According to PBEsol on HSE06 geometries, the gallium-vacancy pair (Ga_Al–V_Al) in alpha-Al₂O₃ (0 charge state, S = 3/2, symmetry close to C1) (remark: a state with opposed spins is lower; the ground state is unsure) has a summed spin population Σρ(Al) of -0.01 electrons, a summed spin population Σρ(Ga) of 0.00 electrons and a summed spin population Σρ(O) of 3.01 electrons.